crystal & space group & system & functional & surface formation energy [J m-2] \\
\hline
trigonal Ba$_2$H$_3$I & P-3m1 & (11-20) facet, slab thickness = 4.4 Å & r²SCAN & 0.38 \\